Simulation summary

| crystal | space group | system | theory | result |
|---|---|---|---|---|
| half-Heusler ZrIrSb | - | - | r2SCAN+D4 | density 10.69 g/cm³; energy above competing phases -343 meV/atom |
| simulated AlGaIn₂Sb₄ | - | - | PBEsol | energy above the binaries 12.2 meV per atom |
| beryllium-doped GaAs with a dopant concentration of 10^20.1 cm⁻³, grown at 900 °C with anion share 0.56 and a hydrogen partial pressure of 10^0 bar | - | - | VASP (PBEsol with hybrid band edges) | log10 of the holes per cm³ 20.06; acceptor level 0.0202 eV; log10 of the solubility per cm³ 20.31; supersaturation -0.0666 eV |
| K2ThF6 | P-62m | - | r²SCAN | volume 15.8 Å³/atom |
| ZnTe with dopant densities of 10^16.9 cm⁻³ for Sb and 10^17 cm⁻³ for Cl after growth at 400 °C with anion share 0.3 | - | - | VASP (PBEsol with hybrid band edges) | log10 of the holes per cm³ 11.85; log10 of the compensating charge per cm³ 17 |
| (210)-oriented Hf1 Ir1 Pt1 surface | Pnma, no. 62 | - | r²SCAN | surface energy 2.07 J/m2 |
| Fe2 O5 Sr3 | Immm, no. 71 | neutral oxygen vacancy, at the O-rich extreme | r2SCAN+U | formation energy 5.62 eV |
| Ba3 N3 Rb1 Te3 | P2₁/m, no. 11 | - | r²SCAN | formation energy -1.33 eV/atom |